Computed values

| Formula | System | Theory | Result |
|---|---|---|---|
| transition state 2 of the aqueous-phase In(OH)<sub>2</sub>(H<sub>2</sub>O)-PH<sub>2</sub> + HF reaction (In–P scission, cluster model of InP) | 1 further explicit water, etchant at 1 mol/L, a path on which the metal first binds the new group; at this point: In-F forms | ωB97M-V/SMD//B3LYP-D4 | In-P WBO (bond to leaving group) 0.60; net atomic charge of the indium centre from intrinsic atomic orbitals 1.51 e; IAO-derived partial atomic charge on the P being displaced 0.26 e; WBI of the forming In–F bond 0.10 |
| intermediate for In-P bond breaking in In(OH)<sub>2</sub>(H<sub>2</sub>O)-PH<sub>2</sub>, a molecular cluster model of InP, under acid hydrolysis by H<sub>3</sub>O⁺ in water | 4 further explicit waters, etchant at 1 mol/L, hydrolysis; at this point: with the bond whole and no new group other than water on the metal | ωB97M-V/SMD//B3LYP-D4 | In-P WBO (bond to leaving group) 0.48; net atomic charge of the indium centre from intrinsic atomic orbitals 1.49 e; IAO-derived partial atomic charge on the P being displaced 0.21 e |